Calculations on a surface Al atom (bonded to 3 O and Cl; 2.1 Å below the surface's top heavy atom; one of 7 alike) of chlorinated α-Al2O3(0001), with 5.1 terminal Cl and 5.1 bridging OH per nm² with PBEsol ΔSCF on r2SCAN+rVV10 geometries (remark: its lab check passed, but had no case like this; its calibration, in a metal, may not carry over) yield a core-level Al 2p3/2 binding energy (from the vacuum level, calibrated to one measured line) of 80.89 eV.